First-principles data

ordered Ba0.5Sr0.5Al2S4 [C222] / HSE06 (remark: doubtful: it includes the strain energy of another functional's geometry) / energy of mixing from BaAl2S4 and SrAl2S4 in the Cccm structure 1.191 meV/atom